Calculated properties

Within r2SCAN+rVV10 with HSE06 band edges, a Se_{Hg} center in Hg4BeSe5 [I-4, No. 82] (in the growth that favours it most) (remark: further charges may be stable) is found to have a formation energy with Fermi level in mid gap of 1.20 eV.
Within r2SCAN with HSE06 band edges, O vacancy in β-SbO2 [C2/c] (site 8f at 0.19 0.45 0.68, in the growth that favours it most) is found to have a formation energy with Fermi level in mid gap of 1.65 eV.